Computed values

Task: estimate the DFT-PBEsol result for YCuS2 [P2/m].
Answer: conduction-band effective mass 0.35 m₀

Task: estimate the DFT (LDA) result for MgZnHgO3 [P2/m].
Answer: conduction-band effective mass 0.31 m₀

Q: What does AM05 give for Al8P7As [F-43m]?
A: The conduction-band effective mass is 0.31 m₀.

Q: What does TASK give for ZnCd3STe3 [P3m1]?
A: The conduction-band effective mass is 0.19 m₀.

Q: What does r2SCAN+D3(BJ) give for BaSrCd2F8 [Cm]?
A: The conduction-band effective mass is 0.60 m₀.

Task: estimate the vdW-DF3-opt1 result for MgZnRb2F6 [Fm-3m].
Answer: conduction-band effective mass 0.49 m₀

Q: What does optB88-vdW give for InGa2Al2As5 [I-4m2]?
A: The conduction-band effective mass is 0.04 m₀.

Q: What does DFT (LDA) give for LiCaBN2 [I-4m2]?
A: The conduction-band effective mass is 0.54 m₀.

Task: estimate the DFT (r2SCAN) result for Cs2TeCl4IBr [I4mm].
Answer: conduction-band effective mass 0.53 m₀

Q: What does DFT (LDA) give for ordered Mg0.75Cd0.25O [R-3m]?
A: The conduction-band effective mass is 0.34 m₀.

Task: estimate the DFT-PBEsol result for Au2CaSiTe4 [I-42m] (remark: doubtful: the gap is so narrow that the bands may be inverted).
Answer: conduction-band effective mass 0.05 m₀

Task: estimate the DFT-PBEsol result for LaHgO6I [P312].
Answer: conduction-band effective mass 0.55 m₀